Within HSE06, the (112̄0) face of HfP₂Sr [No. 160] (d_slab = 5.7 Å) is found to have an electron affinity χ of 3.17 eV.
Within GGA-PBEsol, HfPtRuSi₂ [No. 119] is found to have an average DOS within approximately ±0.2 eV of the Fermi level of 0.357 states/eV per atom, a shear modulus (VRH average) of 95.10 GPa, a polycrystalline Young's modulus (Hill) of 248.5 GPa, an elastic stiffness c11 of 327.4 GPa, an elastic stiffness c12 of 164.3 GPa and an elastic stiffness c13 of 140.9 GPa.
Within r2SCAN+rVV10, SnGeSe3 [P21/c] is found to have a volume per atom of 27.5 A^3/atom.
Within PBEsol+DMFT, a Cr-on-Cu substitution (Cr_Cu) in Cu₃N (tricopper nitride) [No. 221] (Cr doping level: 4.17%) is found to have a largest long-lived d-shell local moment in the paramagnetic state of 4.457 μB and a highest instantaneous on-site magnetic moment of the d electrons of 4.520 μB.
The (110) face of Mo₃Ti [No. 225] (d_slab = 8.8 Å) was studied in SCAN+rVV10 (remark: doubtful: it includes the strain energy of another functional's geometry), where its specific surface energy equals 2.95 J/m^2.
Within MS0, a Zn-on-Bi substitution (Zn_Bi) (site 3 of 3) in Bi₃InS₆ [No. 8] (1/9 substitution) (remark: doubtful: it includes the strain energy of another functional's geometry) is found to have a substitution energy of 0.37 eV.
The (010) face of Mg₅Rh₆Si [No. 65] (d_slab = 6.4 Å) was studied in r²SCAN (remark: doubtful), where its average DOS within approximately ±0.2 eV of the Fermi level equals 0.665 states/eV per atom.
Within r2SCAN+D3(BJ), Ag3AuSn2Ti2Te8 [C2] is found to have an enthalpy of formation of -0.24 eV per atom.